DFT results

Crystal & Case & Functional & Remark & WF [eV] \\
\hline
CeTe3 & sheet & PBE & - & 4.57 \\
Ge2WCrTe6 & sheet & PBEsol & - & 4.57 \\
TaSnSe$_{4}$ & two-dimensional crystal, under an in-plane biaxial strain of -1% & PBE & - & 5.24 \\
TiSSe & sheet & PBE & doubtful & 5.39 \\
Sn2W2S4Te3Se & sheet & r2SCAN & doubtful & 5.40 \\
NbSSe & two-dimensional crystal, lattice parameters set to MoSSe values & PBE & doubtful & 5.37 \\
PbGeS2Se2 & sheet, on the lattice of SnGeS2Se2 & PBE+D3(BJ) & doubtful & 5.62 \\
La$_{2}$O$_{2}$In$_{2}$Se$_{3}$S & two-dimensional crystal, lattice parameters set to La$_{2}$O$_{2}$Bi$_{2}$Se$_{3}$S values & revPBE+D3(BJ) & - & 6.07 \\
TaNbS$_{2}$Se$_{2}$ & two-dimensional crystal, under an in-plane biaxial strain of +1.6% & AM05 & - & 4.93 \\
MoVS$_{4}$ & two-dimensional crystal & r2SCAN & - & 6.12 \\
ordered VSe$_{1.5}$Te$_{0.5}$ & two-dimensional crystal, under an in-plane biaxial strain of -2.4% & HSE06 & doubtful: the run may have ended in a false, metastable or unconverged electronic or spin state & 4.63 \\
MoReS$_{4}$ & two-dimensional crystal, under an in-plane biaxial strain of +0.8% & PBE & - & 4.47 \\
CoC$_{2}$N$_{2}$S$_{2}$ & two-dimensional crystal, under an in-plane biaxial strain of +3% & LDA & - & 4.80 \\
GeBiSbS$_{4}$ & two-dimensional crystal & AM05 & doubtful & 5.87 \\
NbSnS$_{4}$ & two-dimensional crystal & PBE & - & 5.71 \\
ZrSeTe & sheet, -3% biaxial strain in its plane & PBEsol & doubtful & 4.89 \\